{"formula": "InGa₂AlO₆(001) surface", "sg": "C2/c, monoclinic", "case": "10.4 Å thick film", "xc": "DFT (LDA)", "electron affinity χ [eV]": 5.49}
{"formula": "IrAsTe(001) surface", "sg": "P2₁3, cubic", "case": "12.3 Å thick film", "xc": "DFT (r2SCAN)", "electron affinity χ [eV]": 4.55}
{"formula": "Cs3BP2", "sg": "C2/c", "case": "(110) surface, 13.2 Å film", "xc": "hybrid DFT (HSE06)", "electron affinity χ [eV]": 1.02}
{"formula": "MgBeZnTe₃(112̄0) surface", "sg": "P3m1, trigonal", "case": "6.4 Å thick film", "xc": "r²SCAN+D3(BJ)", "electron affinity χ [eV]": 3.56}
{"formula": "Mg2MnCl6", "case": "sheet", "xc": "DFT-PBEsol", "electron affinity χ [eV]": 4.42}
{"formula": "ordered GaSe₀.₅S₀.₅", "sg": "P2/m, monoclinic", "case": "2D slab, 1-layer", "xc": "HISS", "electron affinity χ [eV]": 3.36}
{"formula": "La₂GeI₂", "sg": "R3̄m, rhombohedral", "case": "2D slab, 3 ML", "xc": "HSE06+D3", "electron affinity χ [eV]": 4.41}
{"formula": "NaMg₂AlS₄(100) surface", "sg": "I4̄2m, tetragonal", "case": "6.0 Å thick film", "xc": "WC", "electron affinity χ [eV]": 3.40}
{"formula": "CaPb₂Te₃", "case": "thin (010)-oriented layer, approx. thickness 10 Å, Ba instead of the outermost Ca", "xc": "HISS", "electron affinity χ [eV]": 2.88}
{"formula": "Fr₂SnI₄", "case": "thin (100)-oriented layer, around 12 Å in thickness, indices relative to the ordered structure's axes", "xc": "hybrid DFT (HSE06)", "electron affinity χ [eV]": 3.05}
{"formula": "YAgSnTe3", "sg": "P21/m", "case": "(010) surface, 8.5 Å film", "xc": "vdW-DF2", "electron affinity χ [eV]": 4.58}
{"formula": "In₅PAsSb₃(010) surface", "sg": "Imm2, orthorhombic", "case": "8.9 Å thick film", "xc": "DFT-PBEsol", "electron affinity χ [eV]": 4.07}
{"formula": "RbGaPH", "sg": "P3m1", "case": "(11-20) surface, 7.9 Å film", "xc": "MS1", "electron affinity χ [eV]": 1.58}
{"formula": "CaCu2GeS4", "sg": "I-42m", "case": "(100) surface, 14.5 Å film", "xc": "SG4", "electron affinity χ [eV]": 3.64}
{"formula": "RbZnP(112̄0) surface", "sg": "P6₃/mmc, hexagonal", "case": "4.1 Å thick film", "xc": "DFT (r2SCAN)", "electron affinity χ [eV]": 1.37}
{"formula": "TiWO₅(010) surface", "sg": "Cm, monoclinic", "case": "3.8 Å thick film", "xc": "DFT (r2SCAN)", "electron affinity χ [eV]": 4.14}
{"formula": "Sn3Se4", "sg": "C2/m", "case": "(110) surface, 3.8 Å film", "xc": "optB86b-vdW", "electron affinity χ [eV]": 4.71}
{"formula": "In₂Ga₂BAs₅(100) surface", "sg": "I4̄m2, tetragonal", "case": "7.9 Å thick film", "xc": "DFT (r2SCAN)", "electron affinity χ [eV]": 4.37}
{"formula": "ordered Mg₀.₂₅Zn₀.₇₅Te", "case": "thin (112̄0)-oriented layer, approx. thickness 11 Å, S instead of the outermost Te", "xc": "HISS", "electron affinity χ [eV]": 2.86}
{"formula": "scandium tantalate (ScTaO₄)", "sg": "P2/m, monoclinic", "case": "2D slab, 3 ML", "xc": "DFT (LDA)", "electron affinity χ [eV]": 4.82}
{"formula": "RaAg2SnSe4", "sg": "I222", "case": "(001) surface, 8.5 Å film", "xc": "HISS", "electron affinity χ [eV]": 3.65}
{"formula": "CsLaTe₂(112̄0) surface", "sg": "R3m, rhombohedral", "case": "11.7 Å thick film", "xc": "HISS", "electron affinity χ [eV]": 2.33}
{"formula": "AgCu₂PSe₄(100) surface", "sg": "I4̄2m, tetragonal", "case": "5.7 Å thick film", "xc": "N12-SX", "electron affinity χ [eV]": 3.30}
{"formula": "Y₂NiAs₂(112̄0) surface", "sg": "P6₃/mmc, hexagonal", "case": "8.1 Å thick film", "xc": "HSE03", "electron affinity χ [eV]": 3.45}
{"formula": "zirconium disulfide (ZrS₂)", "case": "S-site Se in a sheet, Se doping level: 2.08%", "xc": "hybrid DFT (HSE06)", "electron affinity χ [eV]": 5.06}
{"formula": "PbSn₂S₂Se(001) surface", "sg": "Cmc2₁, orthorhombic", "case": "8.8 Å thick film", "xc": "hybrid DFT (HSE06)", "electron affinity χ [eV]": 3.47}
{"formula": "Cu₂ZnCl₄(101) surface", "sg": "I4̄2m, tetragonal", "case": "9.5 Å thick film", "xc": "hybrid DFT (HSE06)", "electron affinity χ [eV]": 3.26}
{"formula": "RaF2", "sg": "Fm-3m", "case": "(110) surface, 11.2 Å film", "xc": "hybrid DFT (HSE06)", "electron affinity χ [eV]": 0.66}
{"formula": "SnGe4S2Se3", "sg": "R3m", "case": "(11-20) surface, 7.8 Å film", "xc": "DFT-PBEsol", "remark": "doubtful: the cells may differ in a second way, such as a distortion that only some of them made, so their differences needn't come from the stated change", "electron affinity χ [eV]": 4.04}
{"formula": "SnGeSSe3", "sg": "P21/m", "case": "sheet, 2 layers", "xc": "r²SCAN+D3(BJ)-ATM", "electron affinity χ [eV]": 5.62}
{"formula": "Pb₂Ti₃O₈(110) surface", "sg": "C2/m, monoclinic", "case": "16.0 Å thick film", "xc": "r²SCAN+rVV10", "electron affinity χ [eV]": 3.13}
{"formula": "Na₂InGaSe₄(100) surface", "sg": "I4̄, tetragonal", "case": "13.4 Å thick film", "xc": "optB88-vdW", "electron affinity χ [eV]": 4.27}